formula  space group  theory  remark  top zone-centre optical mode [cm^-1]
Ru2PtNi  Pmm2, no. 25  GGA-PBEsol  without LO-TO splitting  246
Ba2CaCdC4O12  Pm, no. 6  GGA-PBEsol  without LO-TO splitting  1516
Ta4W  R-3m, no. 166  HSE03  without LO-TO splitting  175
CsZnTlH4  I4mm, no. 107  HSE  without LO-TO splitting  1415